Zr₃Al₂N(310) in P4₁32 by DFT-r2SCAN → work function 3.77 eV